{"compound": "TaMoW2", "space_group": "P2/m", "method": "r2SCAN+SOC", "remark": "doubtful: it includes the strain energy of another functional's geometry", "ΔEf [eV atom⁻¹]": -0.1}
{"compound": "MoPb2", "space_group": "P6222", "method": "PET-OMat-S (machine-learned potential)", "ΔEf [eV atom⁻¹]": 0.7}
{"compound": "LaPO4 (lanthanum phosphate)", "space_group": "Cmcm", "method": "DFT-LDA", "ΔEf [eV atom⁻¹]": -3.1, "measured": "LaPO4 (monoclinic, P21/c): formation enthalpy = -1912.5 kJ/mol (298 K)"}
{"compound": "In3GaTe3Se", "space_group": "Immm", "method": "DFT-LDA", "remark": "doubtful: it includes the strain energy of another functional's geometry", "ΔEf [eV atom⁻¹]": -0.3}